First-principles data

formula & symmetry & system & theory & volume per atom [Å3/atom] \\
\hline
Mg2CdS2Te & Cmc21 & - & GGA-PBEsol & 26 \\
Fe3Pd5 & Cmmm & spins alternating (100) planes & r²SCAN & 14 \\
Cs2 F6 K1 Rh1 & Fm$\bar{3}$m & - & HSE & 19 \\
Pd3 Rh2 & R$\bar{3}$m & - & r²SCAN & 14 \\
YScGaN3 & Imm2 & at 10 GPa & LAK & 12 \\
MgAuSb & F-43m & - & TM & 22 \\
B1 Se1 & R$\bar{3}$m & 3 GPa & r2SCAN+D3(BJ) & 15 \\
Ge4 Si1 & R$\bar{3}$m & (11$\bar{2}$0) plane strained biaxially by +2% & HSE & 23 \\